Simulation summary

SrHfS$_3$ in C2/m, No. 12 | r2SCAN meta-GGA | magnitude of the Hf quadrupole coupling constant 514 MHz | highest ν$_{NQR}$(Hf) 102 MHz